{"formula": "gaseous TeMe(OtBu)", "case": "name: (tert-butoxo)(methyl)tellurium", "xc": "binary-encounter-Bethe (BEB) theory on G0W0 levels//ωB97X-D3(BJ)", "remark": "not checked against measurements", "⟨σ_ion v⟩ for Maxwellian electrons at kT_e = 2 eV [m³/s]": 1.1e-15, "⟨σ_ion v⟩ for Maxwellian electrons at kT_e = 3 eV [m³/s]": 6.5e-15, "⟨σ_ion v⟩ for Maxwellian electrons at kT_e = 5 eV [m³/s]": 3.6e-14, "⟨σ_ion v⟩ for Maxwellian electrons at kT_e = 10 eV [m³/s]": 1.7e-13}
{"formula": "F_O defect in a-In-Zn-O (In/Zn = 1/2)", "case": "at an O site with original Zn–O bonds of 1.96 and 2.03 Å and In–O bonds of 2.06 and 2.46 Å, EF at the CBM, referenced to ½F2 and ½O2", "xc": "DD-PBE0", "remark": "a learned potential made the glass; not checked against measurements; one site in one model", "ΔEf (charge +1) [eV]": -1.55}